DFT results

At the r²SCAN level, Sm2Ge2O7 [P21/c] (remark: 4f levels left out) shows a computed VBM–CBM gap of 4.3 eV.
At the HSE level, rhombohedral Cl1 Nb1 Se1 [R3m] shows a computed VBM–CBM gap of 1.5 eV.
At the r²SCAN level, OsBeGe [P3212] shows a computed VBM–CBM gap of 0.4 eV.
At the HSE level, trigonal Bi1 Br1 Se1 [P3m1] shows a computed VBM–CBM gap of 1.9 eV. In the lab, Bi1 Br1 Se1 (Pnma) shows an optical gap of 1.54 eV (light polarised E perpendicular to c).